DFT results

PET-MAD (a learned potential, unrelaxed) gives an atom of tin inserted among 2 Ti and 9 Si neighbours in a void of the amorphous Ti₀.₅₀Si₀.₅₀ contact film on Si (sample no. 8, site no. 2) a segregation energy E_seg from the bulk of 3.23 eV.

r2SCAN meta-GGA predicts that the As-for-Si substitution at plane 2, site 1 (4-fold coordinated by Si) in a-Ti₀.₃₃Si₀.₆₇-on-Si contact sample 2 has a V_doped − V_undoped of 0.565 Å³, a residual energy after dopant removal of 9e-05 eV and a magnitude of the volume change remaining once the dopant is removed of 0.60 Å³.

r2SCAN meta-GGA gives a Σ13(320) GB in Mo with S substituting for Mo at the compressed site (2× supercell) a mean segregation energy ΔE_seg per point defect of -1.76 eV, an excess free volume of 0.391 Å and a specific resistance of 0.793 fΩ m².

PET-MAD (a learned potential, grain ang: 18, relaxed ang: 12) predicts that Mo Σ9(221) GB (form II) has a GB energy of 2.08 J m-2 and an excess free volume of 0.178 Å.